Cu (Fm-3m), decohesion at a (111) layer of sulfur atoms substituting for copper, S areal density 6.03 nm⁻², i.e. 1 per 3 in-plane primitive cells, uncharged cell, interlayer spacing 2.06 Å at the cut by RPBE on rescaled r²SCAN geometries (remark: not checked against measurements) => change in the rigid work of separation per S atom (from the pure crystal's) -1.18 eV, peak traction (in rigid separation, estimated at r2SCAN's peak opening) 9.88 GPa, relative change in the peak traction (from the pure crystal's, estimated at r2SCAN's peak opening) -42.9 %